Computed values

Q: What does Boltzmann equation in r²SCAN+rVV10 give for rhombohedral K4BeP2 [#166]?
A: The direction-averaged lattice thermal conductivity κ_L at 300 K from dispersion-corrected r2SCAN is 1.67 W/m-K.

Q: What does r²SCAN+rVV10 give for tetragonal AgCu2TaS4 [#111]?
A: The G is 20 GPa and the elastic modulus is 51 GPa.

Q: What does Boltzmann equation in r²SCAN give for tetragonal KLiS [#129]?
A: The r2SCAN direction-averaged lattice thermal conductivity κ_L at 300 K is 3.34 W/m-K.

Task: estimate the r²SCAN+rVV10 result for rhombohedral Ba2BiBr [#166].
Answer: ΔE_f -1.70 eV atom⁻¹